Computed values

Task: estimate the SevenNet-l3i5 (machine-learned potential) result for In<sub>4</sub>GaSb<sub>5</sub> [Cm] (+1.2% biaxial strain in the (001) plane).
Answer: cell volume per atom 35.6 Å3/atom